First-principles data

β-Si3N4 in P63/m, Zn on Si's site, charge -2, atom: N with 2 Si at 1.65 Å and 1 Zn at 1.93 Å, 1.9 Å from the defect
functional: HSE06 ΔSCF on r²SCAN geometries
remark: such values missed their lab check
core-level N 1s binding-energy shift (relative to the same site in the perfect crystal): -2.52 eV
core-level N 1s binding-energy shift (relative to the mean over N's sites in the perfect crystal): -2.41 eV